First-principles data

ordered BeAl0.5Ga0.5SiN3 [P1] by HSE06 -> hole effective mass m_h* harmonically averaged over directions 0.819 m_e, mixing enthalpy with respect to Cc BeAlSiN3 and Cc BeGaSiN3 1.097 meV per atom
Hf2TiO6 [P42/mnm] by HLE17 -> hole effective mass m_h* harmonically averaged over directions 2.476 m_e
Ca2LaInS4 [P2/m] by HSE06 -> hole effective mass m_h* harmonically averaged over directions 0.490 m_e
Fr3CuAg2Sb2 [C2/m] by PBEsol -> hole effective mass m_h* harmonically averaged over directions 0.630 m_e, Voigt–Reuss–Hill shear modulus 6.21 GPa, Hill-averaged Young's modulus 16.73 GPa, ω_max(Γ) of the simulation cell 236.9 1/cm, Poisson's ratio (Voigt–Reuss–Hill average) 0.347, longitudinal acoustic velocity (polycrystalline average) 1.968 km/s